When VNaK₂F₆ (R-3m) is calculated with HSE06, the electronic part of the relative permittivity (εel) is 2.04, the real part of the refractive index is 1.43, the optical birefringence is 0.003, the reflectivity below the band gap is 0.031 and the αe is 8.76 Å³ per formula unit. When CaVSi2O6 (C2/c) (at 300 K) is calculated with r²SCAN+U, the phonon thermal conductivity is 8.0 W/m·K, the lattice thermal conductivity without isotope scattering is 8.1 W/m·K, the phonon thermal conductivity for a grain size of 100 nm is 5.8 W/m·K, the lattice heat diffusivity is 3.3 mm²/s, the CV/V is 2.46 MJ/(m³ K) and the heat-capacity-weighted mean anharmonic linewidth relative to frequency (%) is 1.2. When CaSrP₂ (P-62m) is calculated with r²SCAN+rVV10, the rms atomic displacement of strontium per Cartesian direction at 298 K is 0.090 Å, the rms atomic displacement of calcium per Cartesian direction at 298 K is 0.092 Å and the rms atomic displacement of phosphorus per Cartesian direction at 298 K is 0.092 Å. We ran r²SCAN+rVV10 on Ca₅SrTe₆ (C2/m) (T/K = 600) and found that its 50% quantile of the κL-weighted phonon frequency distribution for a 100 nm grain size is 57 1/cm and its 90% quantile of the κL-weighted phonon frequency distribution for a 100 nm grain size is 93 1/cm. When BiNi2InO6 (R3) is calculated with r²SCAN+U, the average phonon frequency of the Bi atoms is 155 1/cm, the average phonon frequency of the Ni atoms is 226 1/cm, the average phonon frequency of the In atoms is 168 1/cm and the average phonon frequency of the O atoms is 428 1/cm. When MoWSe₄ (P-6m2) is calculated with r²SCAN+rVV10, the E above hull is 3 meV per atom, the cohesive energy of the solid is 4.88 eV atom⁻¹, the mass density is 7.97 g/cm^3 and the formation energy per atom including spin-orbit coupling is -0.669 eV atom⁻¹. When SnAg₂BaSe₃S (P1) is calculated with r²SCAN+rVV10 and r²SCAN, the largest longitudinal component of the piezoelectric stress tensor in any direction is 0.24 C/m2, the maximum longitudinal piezoelectric strain coefficient is 7.7 pC/N, the maximum shear piezoelectric response d_shear is 13.1 pC/N, the magnitude of the hydrostatic piezoelectric strain constant is 2.5 pC/N, the maximum longitudinal piezoelectric voltage coefficient g33* is 70.0 mV m/N and the max. thickness-mode k² is 1.0 %. When PdSe2 (C2/c) (at 600 K) is calculated with r2SCAN, the median free path ℓ of the phonons that carry heat is 23 nm, the median heat-carrier speed is 1.9 km/s and the median heat-carrier lifetime is 11 ps. We ran r2SCAN on Nb₇BaO₉ (P4/mmm) (T/K = 600) and found that its median group velocity of heat-carrying phonons along the direction of highest thermal conductivity is 2.1 km/s and its median phonon scattering time for heat-carrying modes in the direction of best heat conduction is 3.9 ps. When YIn(BO3)2 (R-3) (at 600 K) is calculated with r2SCAN, the κ_lat (a axis) is 5.4 W/m·K, the lattice contribution to the b-axis thermal conductivity is 5.4 W/m·K and the c-axis phonon thermal conductivity kph is 4.6 W/m·K. When Cr₂Y₂O₇ (I4₁/a) is calculated with r²SCAN+U and HSE06, the εs is 43.3. When Zr₂Sb (I4/mmm) is calculated with r2SCAN, the vibrational Helmholtz energy A_vib at 50 K is 27 meV per atom, the vibrational Helmholtz energy A_vib at 100 K is 23 meV per atom, the vibrational Helmholtz energy A_vib at 200 K is 2 meV per atom, the vibrational Helmholtz energy A_vib at 298 K is -30 meV per atom, the vibrational Helmholtz energy A_vib at 600 K is -171 meV per atom and the vibrational Helmholtz energy A_vib at 1000 K is -417 meV per atom. We ran r2SCAN on AuLa₄LiO₈ (Cmmm) and found that its gravimetric heat capacity at constant volume (298 K) is 0.329 J/(g K). We ran r²SCAN with spin–orbit coupling on p-type transport in Ta₃BiO₉ (P2₁/m) and found that its maximum PF/τ at room temperature is 12 ×10¹⁰ W/(m K² s), its maximum PF/τ at 600 K is 20 ×10¹⁰ W/(m K² s) and its maximum PF/τ at 900 K is 22 ×10¹⁰ W/(m K² s). We ran r²SCAN with spin–orbit coupling on TeSe (P1) (remark: The undoped crystal's own electrons and holes change the coefficient by 10 μV/K or more up to 10¹⁸ per cm³ at 600 K and up to 10¹⁹ at 900 K, and the second set's often at heavier doping and lower temperature too. Those values hang on the gap, and on giving electrons and holes the same relaxation time. r2SCAN usually makes a gap too narrow. HSE06 gives these bands a gap of 0.86 eV) and found that its thermopower S (undoped, T = 300 K) is -227 uV/K, its thermopower S (undoped, T = 600 K) is -17 uV/K and its thermopower S (undoped, T = 900 K) is 82 uV/K. We ran r²SCAN and r²SCAN+rVV10 on 2H-WSe2 (P63/mmc) and found that its εs is 11.9. Experimentally, it has a static permittivity of 16 (in the basal plane).